We ran HSE06-D3(BJ)//r2SCAN+rVV10 on the reaction SiH2Cl2(g) → SiHCl2* + H* (dissociative adsorption) at the two atoms of one dimer (bare Si and bare Si) on otherwise Cl-terminated Si(001)-(2×1) (2.36 nm² surface cell) (remark: not checked against measurements) and found that its adsorption energy prior to reaction, negative for binding is -0.83 eV and its E(product) − E(separated reactants) is -2.45 eV.